ZrMo2Se4Te2 [No. 8] / rVV10 / density of states within about 0.2 eV of the Fermi energy: 0.539 states/eV per atom